First-principles data

Compound, Space group, Method, Remark, Result, expt.
Cu4FeGaRh4O11, "P3m1, #156", r2SCAN+U, -, compression modulus 188 GPa, -
1T-chromium disulfide, -, r2SCAN+rVV10, -, density 3.73 g/cm3; energy relative to the most stable decomposition products 120 meV/atom; cohesion energy 4.06 eV atom⁻¹; density of states at the Fermi level 0.52 per eV per atom, -
AlV2O5, C2/c, r2SCAN+U, -, compression modulus 180 GPa, -
La3Ni4, "Cmcm, #63", "r2SCAN, intrinsic part, bands filled at 300 K", -, spin-Hall conductivity (SHC) at the r²SCAN level 97 ħ/e S/cm; collinear spin Hall conductivity from r2SCAN with spins parallel to the spin current 42 ħ/e S/cm, -
CrPoI, "P21/m, #11", r2SCAN with spin-orbit coupling in second variation, -, μ_orb of the most magnetic atom (r2SCAN) 0.058 μ_B, -
In2Ge2S3, "R3m, #160", r2SCAN+rVV10, -, net magnetic moment μ 0.00 μB per atom, -
CuFeRh2O5, P63/mmc, r2SCAN+U+rVV10, -, ΔE_f -1.09 eV atom⁻¹, -
TlAsO3, "P21, #4", r2SCAN, -, compression modulus 17 GPa, -
ZnGeF4, "P21, #4", r2SCAN, -, average volume per atom 13.8 A^3/atom, -
AuTaSbS5, P-1, r2SCAN+rVV10, -, ΔE_f -0.53 eV atom⁻¹, -
CoSbO2(PO4), P21/c, r2SCAN+U+rVV10, -, ΔE_f -1.87 eV atom⁻¹, -
Co2Al3, "I4/mmm, #139", r2SCAN, the magnetic order is undecided, maximum atomic magnetic moment μ_max 0.85 μ_B; magnetization 0.00 T; magnitude of the spin polarization at the Fermi level 0.00 %; energy advantage of parallel spin alignment over the best alternative arrangement 0.0 meV per magnetic atom, -
magnesium cyanamide, "R-3m, #166", r2SCAN+rVV10, -, average volume per atom 10.8 A^3/atom, -
trivanadium heptoxide(11-1) slab, "C2/c, #15", r2SCAN, -, work function 6.21 eV, -
cubic perovskite calcium titanate(100) slab, -, r2SCAN, perhaps lowered by a distortion, γ_surf 1.19 J/m², -
Fe3Ni3P2, "C2, #5", r2SCAN, -, ΔE_f -0.36 eV atom⁻¹, -
Zn3FeO4, Pm, r2SCAN+U, -, density 5.46 g/cm3; energy relative to the most stable decomposition products 25 meV/atom, -
ScS2, "Pnma, #62", r2SCAN, -, density 2.76 g/cm3; energy relative to the most stable decomposition products 164 meV/atom; cohesion energy 4.96 eV atom⁻¹, -
Y3GeTaCl5, "Pm, #6", r2SCAN+rVV10, the magnetic order is undecided, maximum atomic magnetic moment μ_max 0.07 μ_B; magnetization 0.00 T; magnitude of the spin polarization at the Fermi level 1 %; energy advantage of parallel spin alignment over the best alternative arrangement 3 meV per magnetic atom, -
BiAuSe2, "C2/m, #12", r2SCAN+rVV10, -, ΔE_f -0.14 eV atom⁻¹, -
Cs12P4O3Se5S8, "P1, #1", r2SCAN, -, net magnetic moment μ 0.00 μB per atom, -
CoSnF7, "R-3, #148", r2SCAN+U+rVV10, -, maximum atomic magnetic moment μ_max 2.97 μ_B; magnetization 0.00 T; energy advantage of parallel spin alignment over the best alternative arrangement -2.6 meV per magnetic atom, -
Mn2CoAl2Ge, P4/mmm, r2SCAN, -, net magnetic moment μ 0.00 μB per atom, -
rhodium(III) sulfide, "Pbcn, #60", HSE06, -, calculated minimum vertical gap between the valence and conduction bands 1.15 eV, "band gap 0.8 eV (orthorhombic, thermal gap)"